{"compound": "IrSrBa₂O₆", "space_group": "C2/m, No. 12", "system": "neutral Va_Ir, Ir-rich growth conditions", "method": "r²SCAN", "unrelaxed formation energy [eV]": 12.36, "change of net moment [μB]": 1}
{"compound": "IrRuO₄", "space_group": "I4₁md, No. 109", "system": "neutral Va_Ir, Ir-rich growth conditions", "method": "r²SCAN", "unrelaxed formation energy [eV]": 5.62, "change of net moment [μB]": 0.1}
{"compound": "α-RuP4", "space_group": "P21/c", "system": "neutral Ru vacancy, Ru-rich", "method": "r²SCAN", "unrelaxed formation energy [eV]": 4.85, "change of net moment [μB]": 0.0}
{"compound": "Ta₄SiTe₄", "space_group": "Pbam, No. 55", "system": "neutral Va_Si, Si-rich growth conditions", "method": "r2SCAN+rVV10", "unrelaxed formation energy [eV]": 5.40, "change of net moment [μB]": 0.0}